[rev-vdW-DF2//r²SCAN+rVV10] amorphous Al2O3 with 7.2 OH per nm², reaction O-H* + InCp → O-In* + CpH (InCp = (cyclopentadienyl)indium) at a full inhibitor layer of aniline (bound by aniline + OH* → C6H6N* + H2O; 4.5 per nm²), 1.11 nm² cell (remark: not checked against measurements; one patch of a glass that a learned potential made; the slab has a lower form): transition-state energy relative to the separated reactants = 1.84 eV, Ea from the adsorbed state = 2.14 eV, TS energy on the inhibited surface relative to that on the uninhibited surface, each at its best site = 1.89 eV, ΔEr for forming the adsorbed products from the non-interacting reactants = 0.19 eV, E(separated products) − E(separated reactants) = 0.44 eV
[transition-state theory on r²SCAN+rVV10] clean TiN(100) surface, bis(ethylcyclopentadienyl)ruthenium adsorbed on a full inhibitor layer of phenylphosphonic acid (bound by PhPO3H2 → PC6H6O3* + ½ H2; 4.5 per nm²), 1.78 nm² periodic slab model (remark: not checked against measurements; its electronic state is in doubt; with estimated vibrations): Arrhenius Ea for molecular desorption at 250 °C = 0.63 eV, log10 of the prefactor of molecular desorption in s⁻¹ at 250 °C = 18.2, base-10 logarithm of the rate constant for desorption of the intact molecule in s⁻¹ at 150 °C = 10.8, base-10 logarithm of the rate constant for desorption of the intact molecule in s⁻¹ at 250 °C = 12.2
[transition-state theory on rev-vdW-DF2//r²SCAN+rVV10] clean W(110), reaction WOCl4 → WOCl3* + Cl* at a full inhibitor layer of butanethiol (bound by BuSH → C4H9S* + ½ H2; 6.1 per nm²), less one molecule per cell,, surface cell area 1.48 nm², p = 10 Pa (remark: not checked against measurements; a lower path may exist; from a constrained structure, not a true saddle; its electronic state is in doubt; the adsorbed precursor is ionized, so this holds only at about one per cell; the inhibitors move aside, over an unknown barrier; the rate leaves out the wait in a deeper state, so may be far too fast; the reference layer relaxed to a lower form; the top may be a constrained point on the way into the layer; with estimated vibrations): log10 k_fwd (k_fwd in s⁻¹, adsorbed reactant) at 400 °C = 10.5
[transition-state theory on rev-vdW-DF2//r²SCAN+rVV10] amorphous WO3 with 4.1 OH per nm² (a model of tungsten's native oxide), carrying the product of O-H* + RuCpEt(CO)2 → O-Ru(C5H5)(CO)2* + C2H6, reaction Ru(C5H5)(CO)2* + H2 → RuH(C5H5)(CO)2* + H* (with that H on an atom that held the fragment, and then RuC7H6O2 leaves to the gas), surface cell area 1.46 nm², p = 10 Pa (remark: not checked against measurements; one patch of a glass that a learned potential made; the precursor's own reaction is doubtful): Arrhenius activation energy Ea with the adsorbed state as initial state, T = 250 °C = 1.15 eV, log10 k_fwd (k_fwd in s⁻¹, adsorbed reactant) at 250 °C = 1.3, decadic logarithm of the reverse reaction rate constant, k in s⁻¹, at 250 °C = 3.0, Ea for desorption of the gaseous product (Arrhenius, 250 °C) = 0.66 eV, log10(k_des/s⁻¹) of the gaseous product at 250 °C = 11.6, log10 of the reaction probability at 250 °C = -12.1
[transition-state theory on r²SCAN+rVV10] a-SiO2 slab with 4.1 surface OH per nm², reaction O-H* + Ru(EtCp)2 → O-Ru(EtCp)* + EtCpH (Ru(EtCp)2 = bis(ethylcyclopentadienyl)ruthenium) at a full inhibitor layer of (dimethylamino)dimethyl(3,3,3-trifluoropropyl)silane (bound by SiMe2(C2H4CF3)(NMe2) + H* → SiC5H10F3* + C2H7N; 2.1 per nm²), surface cell area 1.45 nm², p = 10 Pa (remark: not checked against measurements; one patch of a glass that a learned potential made; the separated products may be too high; the slab has a lower form; with estimated vibrations): Ea for desorption of the gaseous product (Arrhenius, 250 °C) = 0.95 eV, log10 of the product desorption prefactor in s⁻¹ (250 °C) = 20.5, log10(k_des/s⁻¹) of the gaseous product at 250 °C = 11.4
[ωB97M-V//r²SCAN+rVV10] m-HfO2(-111) with surface chlorine in both bridging (6.9 nm⁻²) and terminal (2.3 nm⁻²) positions, reaction Cl* + Hf(OtBu)4 → OtBu* + HfCl(OtBu)3 (Hf(OtBu)4 = tetrakis(tert-butoxo)hafnium), 1.31 nm² periodic slab model (remark: r2SCAN+rVV10 missed its lab check on barriers; a higher saddle may lie on the way; crowded by its periodic images; includes the strain of a crowded layer): Ea from the adsorbed state = 2.19 eV, transition-state energy relative to the separated reactants = 1.05 eV
[r²SCAN+rVV10] bare Cu(111), reaction HfCl4 → HfCl3* + Cl* at a full inhibitor layer of phenylphosphonic acid (bound by PhPO3H2 → PC6H6O3* + ½ H2; 4.7 per nm²), less one molecule per cell,, 1.48 nm² cell (remark: the inhibitors move aside, over an unknown barrier): d(Hf–Cl) of the reacting pair at the TS = 3.25 Å, d(Cl–Cu) of the reacting pair at the TS = 2.45 Å
[transition-state theory on optB88-vdW//r²SCAN+rVV10] β-phase Si3N4 (0001) facet with areal densities [Cl] = 6.0 nm⁻² and [NH] = 6.0 nm⁻², reaction Ru(dmbd)(CO)3 → Ru(dmbd)(CO)2* + CO (Ru(dmbd)(CO)3 = tricarbonyl(2,3-dimethylbutadiene)ruthenium), surface cell area 1.50 nm², p = 10 Pa (remark: r2SCAN+rVV10 missed its lab check on sticking probabilities): Arrhenius activation energy Ea with the adsorbed state as initial state, T = 250 °C = 1.54 eV, log10 k_fwd (k_fwd in s⁻¹, adsorbed reactant) at 250 °C = -1.2, decadic logarithm of the reverse reaction rate constant, k in s⁻¹, at 250 °C = 11.0, log10 of the reaction probability at 250 °C = -14.2
[HSE06-D3(BJ)//r²SCAN+rVV10] Si0.5Ge0.5(100) with OH on each dimer's Si and H on its Ge, on alternate sides of the row, reaction Ge-H* + MoO2Cl2 → Ge-MoO2Cl* + HCl, 1.22 nm² periodic slab model (remark: r2SCAN+rVV10 missed its lab check on barriers; a lower path may exist; a lower, reacted state exists; one random arrangement of the alloy): Ea from the adsorbed state = 1.17 eV
[r²SCAN+rVV10] clean Ru(0001), H2O adsorbed on a full inhibitor layer of octylphosphonic acid (bound by OctPO3H2 → PC8H18O3* + ½ H2; 5.7 per nm²), 1.57 nm² periodic slab model (remark: includes a rearrangement of the surface): Δμ per cell on adsorption (positive for positive end outward) = -0.13 e Å, change in work function upon adsorption = 0.15 eV, ΔZPE for adsorption = 0.12 eV, adsorption entropy from harmonic vibrational frequencies at 250 °C and 1 bar = -162 J/(mol K)
[optB88-vdW//r²SCAN+rVV10] amorphous MoO3 with 4.1 OH per nm² (a model of molybdenum's native oxide), carrying the product of O-H* + Ru(acac)2(CO)2 → O-Ru(acac)(CO)2* + Hacac, H2 adsorbed, 1.46 nm² periodic slab model (remark: not checked against measurements; one patch of a glass that a learned potential made; the precursor's own reaction is doubtful): molecular adsorption energy (negative if bound) = -0.06 eV
[transition-state theory on optB88-vdW//r²SCAN+rVV10] disordered RuO2 layer on Ru(0001), with 3.8 OH per nm² (a model of ruthenium's native oxide), carrying the product of WF6 → WF5* + F* (with further changes of bonds), H2 adsorbed, surface cell area 1.57 nm², p = 10 Pa (remark: not checked against measurements; its electronic state is in doubt; one patch of a glass that a learned potential made; the precursor's own reaction is doubtful): log10 θ_mol,eq (fractional, non-reactive) at 250 °C = -7.8